r²SCAN-D4//ωB97X-D3(BJ) run on gas-phase CuCl(PF₃) fragmentation yielding CuCl and PF₃ (remark: not checked against measurements) finished: 0 K bond dissociation energy = 1.98 eV
PBE0-D3(BJ)//ωB97X-D3(BJ) run on gas-phase dissociation ZnEt(NCO) → ZnEt + NCO (remark: not checked against measurements) finished: 0 K bond dissociation energy = 4.47 eV